Calculated properties

RuO<sub>2</sub>/o-Hf<sub>0.5</sub>Zr<sub>0.5</sub>O<sub>2</sub>/RuO<sub>2</sub> stack in short circuit ((001)-oriented Pca2_1 film, O-terminated (100) electrodes), 8 cation planes thick, ordered alloy, rutile RuO2 strained to fit the film, abrupt single-domain model, polarization counted from cubic fluorite, with 1/2 O removed and 1/2 N added for each outermost cation at its top interface, polarized toward the top interface, at the interface that the polarization points toward / r2SCAN+rVV10 (remark: not checked against measurements; an electrode reconstructed; the film became distorted at an interface; the film reconstructed here) / areal number density of film N to electrode Ru contacts 3.8 per nm² / minimum d(N–Ru) across the interface (film N, electrode Ru) 1.86 angstrom / interatomic distance averaged over N(film)···Ru(electrode) contacts 1.92 angstrom / areal number density of film Hf to electrode O contacts 6.3 per nm² / minimum d(Hf–O) across the interface (film Hf, electrode O) 2.00 angstrom / interatomic distance averaged over Hf(film)···O(electrode) contacts 2.11 angstrom